r2SCAN run on Ag2InAl (space group C2/m) finished: average net Bader charge per Ag atom = -0.48 e, average net Bader charge per In atom = 0.13 e, average net Bader charge per Al atom = 0.83 e
r2SCAN shifted to the HSE06 gap run on GdCuS2 (space group P21/c, No. 14) finished: computed excess of the optical onset over the energy gap = 0.05 eV, absorption threshold for vertical transitions at α = 10 μm⁻¹ = 2.75 eV, direct contribution to the absorption coefficient at 589 nm = 0.00 per μm, theoretical maximum power conversion efficiency of a 0.5 μm thick solar cell from direct absorption = 17.1 %